{"formula": "the gas-phase reaction CH3CH2NHCH3 → CH3NH2 + C2H4", "xc": "r²SCAN+rVV10//PBE0-D3(BJ)", "remark": "not checked against measurements", "reaction enthalpy at 298 K [kJ/mol]": 88.8}
{"formula": "TiCl3 + SiH3Cl abstraction channel of the gas-phase TiCl4 + SiH3 reaction", "xc": "PW6B95-D3(BJ)//ωB97X-D3(BJ)", "remark": "the same calculation in ωB97M-V missed its lab check on transition metals' reaction enthalpies", "reaction enthalpy at 298 K [kJ/mol]": -93.6}
{"formula": "the gas-phase reaction CH3CH2OH → CH2OH + CH3", "xc": "r²SCAN-D4//PBE0-D3(BJ)", "remark": "not checked against measurements", "reaction enthalpy at 298 K [kJ/mol]": 329.2}
{"formula": "gas-phase reaction CH3N(CH3)CH2CH2NCH2 → HN(CH3)2 + CH2CHNCH2", "xc": "rev-vdW-DF2//PBE0-D3(BJ)", "remark": "not checked against measurements", "reaction enthalpy at 298 K [kJ/mol]": 59.0}
{"formula": "gas-phase reaction B(iBu)Cl2 → BHCl2 + Me2C=CH2", "xc": "ωB97M-V//PBE0-D3(BJ) in PySCF", "remark": "not checked against measurements", "reaction enthalpy at 298 K [kJ/mol]": 127.0}
{"formula": "gas-phase abstraction pathway from WCl5 + H to WCl4 + HCl", "xc": "PW6B95-D3(BJ)//ωB97X-D3(BJ)", "remark": "the same calculation in ωB97M-V missed its lab check on transition metals' reaction enthalpies; strong spin-orbit coupling is left out", "reaction enthalpy at 298 K [kJ/mol]": -168.0}
{"formula": "gas-phase reaction IrCp(C2H4)2 + NH3 → Ir(NH2)(C2H4)2 + CpH", "xc": "r²SCAN-D4//PBE0-D3(BJ)", "remark": "not checked against measurements", "reaction enthalpy at 298 K [kJ/mol]": 202.1}
{"formula": "gas-phase reaction Al(C2H5)2(MeCp) → Al(MeCp) + CH3CH2CH2CH3", "xc": "r²SCAN-D4//PBE0-D3(BJ)", "remark": "not checked against measurements", "reaction enthalpy at 298 K [kJ/mol]": 33.1}
{"formula": "insertion reaction Al(CH3)2Cl + SiH2 → Al(SiH2Cl)(CH3)2 in the gas phase", "xc": "r²SCAN-D4//ωB97X-D3(BJ)", "reaction enthalpy at 298 K [kJ/mol]": -163.8}
{"formula": "the gas-phase reaction Al(N(CH3)2)Cl2 → Al(CH3NCH2)Cl2 + H", "xc": "r²SCAN-D4//PBE0-D3(BJ)", "remark": "not checked against measurements", "reaction enthalpy at 298 K [kJ/mol]": 364.5}
{"formula": "gas-phase reaction AlBr2Cl → AlBr2 + Cl", "xc": "optB88-vdW//PBE0-D3(BJ)", "remark": "not checked against measurements", "reaction enthalpy at 298 K [kJ/mol]": 450.9}
{"formula": "MoO2Cl2 + HI → MoO(OH)Cl2I (addition, gas phase)", "xc": "r²SCAN-D4//ωB97X-D3(BJ)", "remark": "not checked against measurements", "reaction enthalpy at 298 K [kJ/mol]": -1.7}